| formula | space group | system | functional | remark | result |
|---|---|---|---|---|---|
| oxygen interstitial defect in a-In-Zn-O, In/Zn = 2/1 | - | at a site where it rests at charge 0 as a peroxide ion, with O bonded to In at 2.21 Å, In at 2.27 Å, In at 2.27 Å, and O bonded to In at 2.09 Å, In at 2.36 Å, In at 2.64 Å, Fermi level at the conduction band minimum, against ½O2 | HSE | a learned potential made the glass; not checked against measurements, and a related check on crystals missed; a single hole may be bound too weakly; one site in one model | defect formation energy E^f[X^q] for q = -1 0.62 eV |
| gas-phase dissociative ionization e⁻ + Co(C2Me2)(CO)(NO) → Co(C2Me2)(NO) + CO⁺ + 2 e⁻ | - | C2Me2: 2-butyne | PBE0-D3(BJ)//ωB97X-D3(BJ) | not checked against measurements | thermochemical threshold Eth(0 K) 15.38 eV |
| a-InGaO (In:Ga = 1:2) | - | 13 non-hydroxyl O atoms (those within 4 Å of the defect) at interstitial H (charge +1; as a hydroxyl; nearest metals Ga at 2.3 Å, In at 2.5 Å, In at 2.5 Å, Ga at 2.7 Å and Ga at 2.9 Å) | r²SCAN | not checked against measurements; a learned potential made the glass; without the cell's charged background, about 0.2 eV higher per unit of positive charge | average initial-state O 1s core-level binding energy shift relative to the same atoms in the defect-free structure 0.12 eV |
| zinc oxide (ZnO) | P6₃mc, hexagonal | (101̄0) IDB*, 3% tensile strain normal to the plane, including the work done against the constant normal stress | r²SCAN | - | excess volume per unit fault area, ΔV/A 0.06 Å |
| short-circuited Al(111)/wurtzite Zn₀.₆₇Mg₀.₃₃O(0001)/Al(111) capacitor | - | 8 cation planes thick, ordered alloy with zigzag chains of the rarer cation, fcc Al strained to fit the film, single domain, at the interface that the polarization points toward | r²SCAN+rVV10 | not checked against measurements; an electrode reconstructed; an interface reacted | surface density of contacts between the film's O and the electrode's Al 22.0 per nm²; length of the shortest contact between oxygen in the film and aluminum in the electrode 1.82 Å; mean contact distance d(O_film–Al_electrode) 1.86 Å; surface density of contacts between the film's Zn and the electrode's Al 7.3 per nm²; length of the shortest contact between zinc in the film and aluminum in the electrode 2.73 Å; mean contact distance d(Zn_film–Al_electrode) 2.80 Å |
| the aqueous cleavage of the Si-O bond of Si(OSiH3)(OH)F-OSiH3 (a cluster model of SiO2) by HF | - | 3 further explicit waters, etchant at 1 mol/L, associative path | PBE0-D3(BJ)/SMD//B3LYP-D4 | this method missed its lab check | ΔG of the product complex vs. separated reactants (25 °C) 20.9 kJ/mol |
| gaseous GaMe3(PMe3)⁺ | - | doublet, cation of: trimethyl(trimethylphosphine)gallium | ωB97X-D3(BJ) | - | stockholder (Hirshfeld) charge on Ga 0.43 e; minimum Hirshfeld partial charge on any one CH3 ligand -0.09 e; highest signed partial charge on one Me ligand (Hirshfeld partitioning) 0.21 e; Hirshfeld charge on the trimethylphosphine ligand 0.55 e; unpaired spin population on gallium from Hirshfeld analysis 0.12; lowest integrated Hirshfeld spin density on a single CH3 ligand 0.04 |
| molybdenum disilicide (MoSi₂) | I4/mmm, tetragonal | C11b phase, pure shear stress on the (110) plane in the [11̄1] direction | r²SCAN | - | Cauchy shear stress τ under 1.4% shear deformation 2.73 GPa; Cauchy shear stress τ under 3.5% shear deformation 6.76 GPa; Cauchy shear stress τ under 7% shear deformation 13.2 GPa; Cauchy shear stress τ under 10.5% shear deformation 19.0 GPa; Cauchy shear stress τ under 14% shear deformation 23.9 GPa; Cauchy shear stress τ under 17.5% shear deformation 27.6 GPa |
| SiO₂(101) surface (α-cristobalite) bearing 4.9 OH/nm² as single silanols | - | reaction O-Hf(NEt2)3* + H2O → O-Hf(NEt2)2(OH)* + HNEt2 (co-reactant's ligand exchange; following O-H* + Hf(NEt2)4 → O-Hf(NEt2)3* + HNEt2; the grafted Hf is bonded to one O and one OH of the surface), surface cell area 1.63 nm² | RPBE//r²SCAN+rVV10 | r2SCAN+rVV10 missed its lab check on barriers; a barrierless path may exist; a lower path may exist | ΔE‡ (from the adsorbed state) 0.38 eV; saddle-point energy relative to the separated reactants 0.00 eV; ΔE‡_rev (adsorbed products) 0.48 eV; overall barrier height, largest energy difference between any state and a later, higher one, counting desorption 0.38 eV |
| gas-phase ion-pair formation e⁻ + PMe2(iPr) → PMe2⁻ + iPr⁺ + e⁻ | - | - | B2GP-PLYP-D3(BJ)//ωB97X-D3(BJ) | not checked against measurements | thermochemical threshold Eth(0 K) 9.65 eV |
| bare Co(0001) surface relative to amorphous SiO₂ with 4.1 OH nm⁻² | - | initial uptake of tricarbonyl(trimethylenemethane)ruthenium after the inhibitor acetic acid (100 Pa; a layer with a one-molecule gap in each cell wherever it stays), p_precursor = 10 Pa | transition-state theory on r²SCAN+rVV10 (no better than guessing on published processes) | this method missed its lab check on sticking probabilities; first steps on ideal surfaces, not a film's selectivity; one patch of a glass that a learned potential made; the reference surface relaxed to a lower form; the slab has a lower form; this approach missed its lab check on selectivity | log10 of the relative uptake rate on Co(0001) versus SiO₂ at 150 °C 1.4 |
| pristine (100) surface of TiN | - | reaction thiophene → C4H3S* + H* (by C-H scission, on the surface's metal atoms), 1.16 nm² supercell, gas pressure 10 Pa | transition-state theory on rev-vdW-DF2//r²SCAN+rVV10 | this method missed its lab check on sticking probabilities | Arrhenius activation energy Ea with the adsorbed state as initial state, T = 250 °C 1.59 eV; lg(k/s⁻¹) for the reaction starting from the adsorbed state, 250 °C -0.6; log kb (base 10, backward reaction, s⁻¹) at 250 °C 6.2; log10 of the reaction probability at 250 °C -10.5 |
| dissociation of adsorbed Mo(C₂H₅)Cl₃ into adsorbed Mo(C₂H₄)Cl₃ and H on Mo(110) | - | - | harmonic transition-state theory on rev-vdW-DF2 | this method missed its lab check on barriers | 300 °C reverse rate constant per site at unit coverages, log10(k/s⁻¹) 1.1 |
| V_O + S near the interface of a-SiO₂ on a-InGaZnO₄ (model 2) | - | 0.5 Å from interface 1 on the amorphous InGaZnO₄ side | HSE | one site in one model; includes a wider rearrangement of the stack; not checked against measurements | binding energy of S relative to a free S atom (positive if bound), charge state +1 before and after binding 3.43 eV; binding energy of S relative to a free S atom (positive if bound), charge state 0 before and after binding 5.21 eV |
| Al-doped wurtzite ZnO with Al on 12.5% of cation sites and charge-compensating vacancies on 6.25% of cation sites | - | no applied stress, one SQS realization with cell contents Zn₃₉Al₆O₄₈ | LDA | not checked against measurements | clamped static relative permittivity perpendicular to the c axis 8.67; κ33 (static, fixed strain) 10.17 |
| the gas-phase reaction Hf(CH3)2Cp2 → HfCp2 + C2H6 | - | - | optB88-vdW//PBE0-D3(BJ) | not checked against measurements; a ground state's spin is unsure | ΔrH(298 K) 220.4 kJ/mol |